Simulation summary

r2SCAN meta-GGA run on ordered Ni₃Ga₁.₅Al₀.₅ in P2₁/m finished: mean Bader basin volume (Ni) = 12.5 Å³, mean Bader basin volume (Ga) = 11.7 Å³, mean Bader basin volume (Al) = 5.5 Å³